Computed values

crystal & case & method & remark & kinetic barrier to reach the tetragonal polymorph [meV per formula unit] \\
\hline
Pca2₁ ZrO2 with 3.12% Ba on cation sites, compensated by vacancies on 1.56% of O sites & film orientation (111), biaxial strain -1%, one Zr31BaO63 SQS, switching path: uniform, via tetragonal & HSE06 on r²SCAN+rVV10 geometries & not checked against measurements; the tetragonal structure is distorted; the reversed state isn't stable & 34.8 \\
polar orthorhombic (Pca21) ZrO2 with La on 6.25% of the cation sites, Al on 6.25% of the cation sites and compensating vacancies on 3.12% of the O sites & stress-free, one quasi-random Zr28La2Al2O62 cell, uniform polarization reversal through the tetragonal structure & r²SCAN+rVV10 & not checked against measurements; the polar phase is strongly distorted; the reversed state isn't stable & 0.8 \\
polar orthorhombic ZrO2 with Si substituting for 6.25% of the cations & film orientation (111), biaxial strain -1%, one Zr30Si2O64 SQS, switching path: uniform, via tetragonal & HSE06 on r²SCAN+rVV10 geometries & not checked against measurements; the reversed state isn't stable & 7.2 \\
Pca2₁ ZrO2 with 18.8% Sb on cation sites, compensated by vacancies on 4.69% of O sites & zero stress, single Zr26Sb6O61 SQS, homogeneous polarization switching via the tetragonal phase & HSE06 on r²SCAN+rVV10 geometries & not checked against measurements; the tetragonal structure is distorted; the reversed state isn't stable & 36.9 \\
Pca2₁ ZrO2 with 3.12% Ba on cation sites, compensated by vacancies on 1.56% of O sites & zero stress, single Zr31BaO63 SQS, homogeneous polarization switching via the tetragonal phase & r²SCAN+rVV10 & not checked against measurements; the reversed state isn't stable & 35.5 \\
polar Pca2₁ ZrO2 with cation-site fractions of 9.38% Al and 9.38% V & zero stress, single Zr26Al3V3O64 SQS, homogeneous polarization switching via the tetragonal phase & HSE06 on r²SCAN+rVV10 geometries & not checked against measurements; the polar phase is strongly distorted; the tetragonal structure is distorted; the reversed state isn't stable & 4.3 \\
Pca2₁ ZrO2 with 12.5% La on cation sites, compensated by vacancies on 3.12% of O sites & zero stress, single Zr28La4O62 SQS, homogeneous polarization switching via the tetragonal phase & r²SCAN+rVV10 & not checked against measurements; the polar phase is strongly distorted; the tetragonal structure is distorted; the reversed state isn't stable & 7.1 \\
polar orthorhombic (Pca21) Hf0.5Zr0.5O2 with Y on 12.5% of the cation sites and compensating vacancies on 3.12% of the O sites & stress-free, one quasi-random Hf14Zr14Y4O62 cell, uniform polarization reversal through the tetragonal structure & HSE06 on r²SCAN+rVV10 geometries & not checked against measurements; the reversed state isn't stable & 20.6 \\
polar orthorhombic ZrO2 with Ge substituting for 9.38% of the cations & zero stress, single Zr29Ge3O64 SQS, homogeneous polarization switching via the tetragonal phase & r²SCAN+rVV10 & not checked against measurements; the polar phase is strongly distorted; the reversed state isn't stable & 2.1 \\
polar orthorhombic (Pca2_1) HfO2, La on 12.5% of cation sites, Ge on 6.25% of cation sites, compensating O vacancies on 3.12% of O sites & zero stress, single Hf26La4Ge2O62 SQS, homogeneous polarization switching via the tetragonal phase & HSE06 on r²SCAN+rVV10 geometries & not checked against measurements; the polar phase is strongly distorted; the tetragonal structure is distorted; the reversed state isn't stable & 29.8 \\
polar Pca2₁ phase of ZrO2 with 12.5 cat.% La and compensating vacancies on 3.12% of O sites, the La filling adjacent cation planes perpendicular to b in turn & Zr28La4O62 cell at zero stress, coherent polarization reversal via the tetragonal structure & HSE06 on r²SCAN+rVV10 geometries & not checked against measurements; the tetragonal structure is distorted; the reversed state isn't stable & 13.5 \\
polar orthorhombic (Pca2_1) ZrO2, Al on 12.5% of cation sites, Si on 6.25% of cation sites, compensating O vacancies on 3.12% of O sites & zero stress, single Zr26Al4Si2O62 SQS, homogeneous polarization switching via the tetragonal phase & r²SCAN+rVV10 & not checked against measurements; the polar phase is strongly distorted; the tetragonal structure is distorted; the reversed state isn't stable & 6.1 \\
Pca2₁ ZrO2 with 6.25% Ga on cation sites, compensated by vacancies on 1.56% of O sites & zero stress, single Zr30Ga2O63 SQS, homogeneous polarization switching via the tetragonal phase & HSE06 on r²SCAN+rVV10 geometries & not checked against measurements; the reversed state isn't stable & 9.8 \\